We ran hybrid DFT (HSE06) on ordered Ga<sub>0.875</sub>Al<sub>0.125</sub>Sb (F-43m) and found that its calculated E<sub>g</sub>^SOC is 0.60 eV, its mass density is 5.34 g/cm³ and its ΔE vs. competing phases is 2 meV/atom.

We ran r²SCANh on Ga<sub>18</sub>O<sub>19</sub>(AsO<sub>4</sub>)<sub>5</sub>(NO<sub>3</sub>) (P1) and found that its calculated E<sub>g</sub>^SOC is 3.81 eV, its mass density is 5.22 g/cm³ and its ΔE vs. competing phases is 37 meV/atom.

We ran hybrid DFT (HSE06) on Ba<sub>5</sub>CaTa<sub>36</sub>O<sub>96</sub> (C2) and found that its calculated E<sub>g</sub>^SOC is 3.80 eV.

We ran hybrid DFT (HSE06) on Bi<sub>15</sub>Mg<sub>32</sub>NbO<sub>72</sub> (P3) and found that its calculated E<sub>g</sub>^SOC is 2.94 eV.

We ran r²SCANh on LaSc<sub>24</sub>In<sub>7</sub>S<sub>48</sub> (R3) and found that its calculated E<sub>g</sub>^SOC is 2.35 eV, its mass density is 3.43 g/cm³ and its ΔE vs. competing phases is 52 meV/atom.

We ran hybrid DFT (HSE06) on Gd<sub>7</sub>InNb<sub>8</sub>O<sub>32</sub> (C2) and found that its calculated E<sub>g</sub>^SOC is 4.90 eV.

We ran HSEsol on Rb<sub>8</sub>Na<sub>16</sub>Sb<sub>7</sub>PSe<sub>32</sub> (I-42m) and found that its calculated E<sub>g</sub>^SOC is 2.45 eV, its mass density is 3.72 g/cm³ and its ΔE vs. competing phases is 2 meV/atom.

When Cu<sub>6</sub>Cd<sub>3</sub>SnGe<sub>2</sub>S<sub>12</sub> (I-42m) is calculated with hybrid DFT (HSE06), the calculated E<sub>g</sub>^SOC is 1.39 eV.